Computed values

## tetragonal ZnNiMn2 (P4/mmm)
DFT-PBEsol results
N(E) within ~0.2 eV of EF: 0.674 states/eV per atom
Fermi velocity averaged over the Fermi surface: 3.153 10⁵ m/s
spin polarization P close to the Fermi level: -47.02 %
max. atomic spin moment ms: 3.107 μB
Voigt–Reuss–Hill shear modulus: 53.29 GPa
E_VRH: 141.5 GPa

## Au3In (Pmmn), (100) surface, 7.1 Å film
DFT-PBEsol results
N(E) within ~0.2 eV of EF: 0.476 states/eV per atom

## tetragonal IrNi3Ge2Si2 (I4mm), (100) face, 9.3 Å thick
DFT-PBE results
N(E) within ~0.2 eV of EF: 0.415 states/eV per atom

## ZrHfN2 (P4/mmm), (110) surface, 6.8 Å film
DFT-PBE results
N(E) within ~0.2 eV of EF: 0.341 states/eV per atom

## orthorhombic AlNi2As (Pmn2_1), (100) face, 3.5 Å thick
DFT-PBE results
N(E) within ~0.2 eV of EF: 0.588 states/eV per atom

## tetragonal Fe2CsAs2 (I4/mmm), (101) face, 3.6 Å thick
PW91 results
N(E) within ~0.2 eV of EF: 0.733 states/eV per atom
spin polarization P close to the Fermi level: -62.89 %
max. atomic spin moment ms: 2.288 μB

## W3Ge2Si4 (C2/m), (001) surface, 4.5 Å film
rSCAN results
N(E) within ~0.2 eV of EF: 0.423 states/eV per atom

## monoclinic Pd2Pt3 (C2/m), (001) face, 13.1 Å thick
DFT-r2SCAN results
remark: doubtful
N(E) within ~0.2 eV of EF: 1.606 states/eV per atom

## TiFe, (110) film, about 12 Å thick
DFT-PBEsol results
N(E) within ~0.2 eV of EF: 0.695 states/eV per atom

## monoclinic ZnMg2 (C2/c), (001) face, 12.4 Å thick
DFT-PBE results
N(E) within ~0.2 eV of EF: 0.359 states/eV per atom

## hexagonal RuMo (P-6m2)
DFT (LDA) results
N(E) within ~0.2 eV of EF: 0.893 states/eV per atom
Fermi velocity averaged over the Fermi surface: 5.136 10⁵ m/s

## Cu3Au-type Ni3Mn, (111) face, 4.1 Å thick
DFT-PBE results
N(E) within ~0.2 eV of EF: 1.117 states/eV per atom
spin polarization P close to the Fermi level: -57.17 %
max. atomic spin moment ms: 3.674 μB

## trigonal VS2 (vanadium disulfide) (P-3m1), two-dimensional crystal, layer count 2
LDA (VWN) results
N(E) within ~0.2 eV of EF: 0.686 states/eV per atom

## Sr2Pb3 (P4/mbm), (100) surface, 8.4 Å film
DFT-PBE results
N(E) within ~0.2 eV of EF: 0.734 states/eV per atom

## hexagonal TaAs (tantalum arsenide) (P-6m2), (11-20) face, 10.1 Å thick
DFT-PBE results
remark: doubtful
N(E) within ~0.2 eV of EF: 0.340 states/eV per atom

## hexagonal WTaN2 (P-6m2)
r2SCAN+SOC results
N(E) within ~0.2 eV of EF: 0.409 states/eV per atom
Fermi velocity averaged over the Fermi surface: 5.113 10⁵ m/s

## rocksalt silicon carbide (Fm-3m), (001) face, 16.2 Å thick
PBE+D3 results
N(E) within ~0.2 eV of EF: 0.226 states/eV per atom

## FeB-type titanium monosilicide, (001) face, 12.4 Å thick
DFT-PBE results
N(E) within ~0.2 eV of EF: 0.781 states/eV per atom

## orthorhombic Ga4Pt (Ccce), (110) face, 10.1 Å thick
rev-vdW-DF2 results
N(E) within ~0.2 eV of EF: 0.352 states/eV per atom

## VO2, (100) film, about 9 Å thick, with S for the outermost O
DFT-PBE results
N(E) within ~0.2 eV of EF: 0.381 states/eV per atom
spin polarization P close to the Fermi level: 86.01 %
max. atomic spin moment ms: 1.415 μB

## monoclinic Mo2VGeSi5 (Cm), (010) face, 9.0 Å thick
DFT-PBEsol results
N(E) within ~0.2 eV of EF: 0.633 states/eV per atom
spin polarization P close to the Fermi level: -2.06 %
max. atomic spin moment ms: 0.686 μB

## In2TeSe (P4/mmm), (110) surface, 12.2 Å film
AM05 results
N(E) within ~0.2 eV of EF: 0.416 states/eV per atom

## Fe2SSe (P4mm)
DFT-r2SCAN results
N(E) within ~0.2 eV of EF: 0.573 states/eV per atom
Fermi velocity averaged over the Fermi surface: 2.918 10⁵ m/s

## trigonal GaIn2Te4 (P3m1), two-dimensional crystal, 1 ML
DFT (LDA) results
N(E) within ~0.2 eV of EF: 0.500 states/eV per atom